Crystal; Symmetry; Case; Functional; Remark; Result
CrRh2; -; (10-10) film, roughly 12 angstroms thick; GGA-PBEsol; -; "average DOS within approximately ±0.2 eV of the Fermi level 1.262 states/eV per atom; degree of spin polarisation around EF 8.90 %; maximum local spin moment 2.264 μB"
B2Ir2Y; #70; (010) surface, 6.9 Å thick; r²SCAN; -; average DOS within approximately ±0.2 eV of the Fermi level 0.459 states/eV per atom
CaGa3Mg; #119; (100) surface, 4.2 Å thick; r²SCAN; -; average DOS within approximately ±0.2 eV of the Fermi level 0.386 states/eV per atom
Hf3Si; -; (111) film, about 7 Å thick, with Ni for the outermost Hf; r²SCAN; -; average DOS within approximately ±0.2 eV of the Fermi level 0.860 states/eV per atom
BiCoZr3; #11; (010) surface, 7.9 Å thick; r2SCAN+rVV10; -; average DOS within approximately ±0.2 eV of the Fermi level 0.897 states/eV per atom
FePt3Ga; C2/c; -; GGA-PBEsol; -; "average DOS within approximately ±0.2 eV of the Fermi level 0.553 states/eV per atom; degree of spin polarisation around EF -25.17 %; G_VRH 70.07 GPa; VRH-averaged elastic modulus E 190.4 GPa; maximum local spin moment 3.047 μB; VRH Poisson's ratio 0.359"
Au3BaGe; #107; (100) surface, 7.1 Å thick; HSE; -; average DOS within approximately ±0.2 eV of the Fermi level 0.355 states/eV per atom
AsCoNi; #216; (110) surface, 9.5 Å thick; WC; -; average DOS within approximately ±0.2 eV of the Fermi level 0.695 states/eV per atom
Au8Pt; #139; -; GGA-PBEsol; -; "average DOS within approximately ±0.2 eV of the Fermi level 0.302 states/eV per atom; G_VRH 29.05 GPa; VRH-averaged elastic modulus E 82.84 GPa; elastic stiffness coefficient c11 228.9 GPa; elastic stiffness coefficient c12 152.2 GPa; elastic stiffness coefficient c13 175.6 GPa"
InScZr; #194; (10-10) surface, 17.3 Å thick; HSE; doubtful: the cells may differ in a second way, such as a distortion that only some of them made, so their differences needn't come from the stated change; average DOS within approximately ±0.2 eV of the Fermi level 0.715 states/eV per atom
BiO4Ru; #14; (001) surface, 7.3 Å thick; r²SCAN; -; average DOS within approximately ±0.2 eV of the Fermi level 0.519 states/eV per atom
Ti3PdAl2; Cmmm; (100) surface, 3.8 Å film; HSE; -; average DOS within approximately ±0.2 eV of the Fermi level 0.846 states/eV per atom
Y2RhZn6; P-3m1; (11-20) surface, 5.6 Å film; HSE12s; -; average DOS within approximately ±0.2 eV of the Fermi level 0.510 states/eV per atom
LaRh4Sc5; #123; -; r2SCAN+SOC; doubtful; average DOS within approximately ±0.2 eV of the Fermi level 0.575 states/eV per atom
PdAg3; P63/mmc; (0001) surface, 11.6 Å film; GGA-PBEsol; doubtful; average DOS within approximately ±0.2 eV of the Fermi level 0.293 states/eV per atom
YNi2CuGa4; R-3m; (11-20) surface, 10.1 Å film; HSEsol; -; average DOS within approximately ±0.2 eV of the Fermi level 0.325 states/eV per atom
Fe2NiPd3; -; (100) film, ~12 Å slab cut parallel to {112} of the tetragonal parent structure, with Mn occupying the outermost Fe sites; r²SCAN; -; "average DOS within approximately ±0.2 eV of the Fermi level 0.602 states/eV per atom; degree of spin polarisation around EF -57.63 %; maximum local spin moment 4.280 μB"
PtTa; #123; (101) surface, 9.2 Å thick; GGA-PBEsol; -; average DOS within approximately ±0.2 eV of the Fermi level 0.752 states/eV per atom
ordered MoSi1.5Ge0.5; #38; -; r²SCAN; -; average DOS within approximately ±0.2 eV of the Fermi level 0.074 states/eV per atom
Br2Cl4Cs2Ir; #139; -; GGA-PBEsol; -; "average DOS within approximately ±0.2 eV of the Fermi level 0.809 states/eV per atom; degree of spin polarisation around EF -70.19 %; maximum local spin moment 0.531 μB"
CoH3Lu; #63; -; r2SCAN+rVV10; -; average DOS within approximately ±0.2 eV of the Fermi level 0.180 states/eV per atom
WInO4; Cmmm; (010) surface, 7.0 Å film; r2SCAN+rVV10; -; average DOS within approximately ±0.2 eV of the Fermi level 0.629 states/eV per atom
In3Ti4; -; (0001) film, thickness ≈ 12 Å, indexed as {0001} in the underlying hexagonal cell, Zn substituted for the outermost In; GGA-PBEsol; -; average DOS within approximately ±0.2 eV of the Fermi level 1.145 states/eV per atom
indium(I) selenide; #12; -; SOGGA; -; average DOS within approximately ±0.2 eV of the Fermi level 0.191 states/eV per atom
Au5Cu; P-62m; (10-10) surface, 12.7 Å film; GGA-PBEsol; -; average DOS within approximately ±0.2 eV of the Fermi level 0.274 states/eV per atom
BiInS2; #12; -; r2SCAN+SOC; -; average DOS within approximately ±0.2 eV of the Fermi level 0.169 states/eV per atom
Sc3SnO; P4/mbm; (100) surface, 12.3 Å film; HSE; -; average DOS within approximately ±0.2 eV of the Fermi level 0.548 states/eV per atom
AuBaMg2; -; (001) film, film thickness ~13 Å, plane indexed on the ordered lattice, Cd replacing the outermost Mg atoms; HSEsol; -; average DOS within approximately ±0.2 eV of the Fermi level 0.508 states/eV per atom
CN3Nb3Ti; #160; (11-20) surface, 6.2 Å thick; r2SCAN+SOC; -; average DOS within approximately ±0.2 eV of the Fermi level 0.431 states/eV per atom
BaCuSn2; #63; -; r²SCAN; -; average DOS within approximately ±0.2 eV of the Fermi level 0.401 states/eV per atom
WNi2; Immm; -; GGA-PBEsol; -; "average DOS within approximately ±0.2 eV of the Fermi level 0.600 states/eV per atom; average Fermi velocity 4.153 10⁵ m/s; G_VRH 115.5 GPa; VRH-averaged elastic modulus E 304.6 GPa; VRH Poisson's ratio 0.318; longitudinal wave velocity of the polycrystalline aggregate 5.587 km s⁻¹"
N2OTi6; #162; (10-10) surface, 13.4 Å thick; HSE; -; average DOS within approximately ±0.2 eV of the Fermi level 0.368 states/eV per atom